Simulation summary

transition-state theory on HSE06-D3(BJ)//r2SCAN+rVV10 (no better than guessing on published processes) gives the initial uptake of MoCl5 after the inhibitor (dimethylamino)trimethylsilane (100 Pa; a full layer wherever it stays) on a-Si3N4 with 4.3×10¹⁴ cm⁻² NH2 and 4.3×10¹⁴ cm⁻² NH versus a-SiO2 with 4.1×10¹⁴ cm⁻² OH (10 Pa precursor partial pressure) (remark: r2SCAN+rVV10 missed its lab check on sticking probabilities; first steps on ideal surfaces, not a film's selectivity; one patch of a glass that a learned potential made; the slab has a lower form; this approach missed its lab check on selectivity) a difference in log10 uptake rate between Si3N4 and SiO2 (250 °C, first minus second) of 15.2.